formula  space group  theory  result
C6H8CdN10S2  P21/c  r²SCAN+rVV10  average Bader volume of Cd 15.2 Å3; average Bader volume of C 9.3 Å3; average Bader volume of N 14.5 Å3; average Bader volume of H 4.4 Å3; average Bader volume of S 28.0 Å3
ScVCo2Sb2  Pmn21  r2SCAN  a-axis hole mass m_h,a 0.77 m0; c-axis hole mass m_h,c 1.5 m0